Pb₃BiNiNb₃O₁₃ (Pc) by r2SCAN meta-GGA → largest local moment 1.64 μB, net magnetization 0.00 T, energy gain of the FM state over the most stable alternative spin configuration -2 meV per magnetic atom
Ca₈Cr₃RhV₄O₂₄ (P1̄) by r2SCAN+U (remark: the magnetic order is undecided) → largest local moment 2.30 μB, net magnetization 0.08 T, energy gain of the FM state over the most stable alternative spin configuration -23 meV per magnetic atom